Calculated properties

Task: estimate the rVV10 result for a neutral Pb-on-Sn antisite in PbSnSe2Te (R3m) (35-atom cell, from the pure elements).
Answer: defect formation energy 0.2 eV

Q: What does DFT (PBEsol) give for rhombohedral ZrSiC2 (R3m) (remark: doubtful)?
A: The ε_s is 21.

Task: estimate the HSEsol result for an ultrathin sheet of MoWSe4 (remark: doubtful: the step to a band edge, which was taken from another method's bands, may not hold here).
Answer: calculated E_g 0.3 eV

Q: What does LAK give for a tetragonal Li3Cl2I(100) slab (I4/mmm) (5.8 Å slab) (remark: doubtful: the cell's symmetry or starting geometry may have kept it from a lower structure)?
A: The ionisation energy is 4.9 eV.

Q: What does r²SCAN+rVV10 give for a hexagonal gallium nitride(10-10) slab (11.2 Å slab) (remark: doubtful: it includes the strain energy of another functional's geometry)?
A: The surface energy per unit area is 2.0 J m⁻².

Q: What does DFT (PBEsol) give for an ilmenite-type magnesium metagermanate(0001) slab (R-3) (4.6 Å slab)?
A: The average nearest-neighbour interatomic distance is 1.903 Å, the separation of the film's two opposite outermost atomic planes is 3.077 Å and the separation of the closest pair of atoms is 1.902 Å.

Task: estimate the PBE+D3(BJ) result for MoReSe4 (Cm).
Answer: avg. interlayer spacing 6.388 Å

Q: What does DFT (r2SCAN) give for a pyrite-type silicon diphosphide(001) slab (Pa-3) (8.5 Å slab)?
A: The density of electronic states g(E) within roughly 0.2 eV on either side of the Fermi level is 0.059 states/eV per atom.